DFT results

ωB97X-D3(BJ) run on the gas-phase insertion Nb(CH3)3Cl2 + SiH2 → Nb(SiH2Cl)(CH3)3Cl (remark: the bond is only partly broken in the product) finished: Nb–Cl distance in the product (broken bond) = 2.80 Å, Nb–Cl Mayer bond order in the product (broken bond) = 0.36, Nb-Si distance in the product (new bond) = 2.49 Å, Nb–Si Mayer bond order in the product (new bond) = 0.96, Si-Cl distance in the product (new bond) = 2.12 Å, Si–Cl Mayer bond order in the product (new bond) = 0.90
ωB97X-D3(BJ) run on vapor-phase ligand metathesis of NbCl5 with Al(CH3)3 giving Nb(CH3)Cl4 and Al(CH3)2Cl finished: length of the reacting Nb–Cl bond in the first reactant = 2.30 Å, Mayer bond order of the first reactant's reacting niobium–chlorine bond = 1.13, q(Nb) (Hirshfeld, reactant 1) = 0.74 e, internuclear distance of the reacting Al–C bond in the second reactant = 1.96 Å, Mayer bond order of the second reactant's reacting aluminum–carbon bond = 1.05, aluminum partial charge in reactant 2 (Hirshfeld scheme) = 0.59 e